First-principles data

With GGA-PBEsol, we obtain for S substituting for Si at the Σ9 (221)[1-10] symmetric tilt grain boundary in fluorite CoSi2 (segregant areal density 0.79 nm^-2) (remark: not checked against measurements) a segregation energy from the same sort of site in bulk CoSi2 (negative if bound) at the most stable site of -0.72 eV.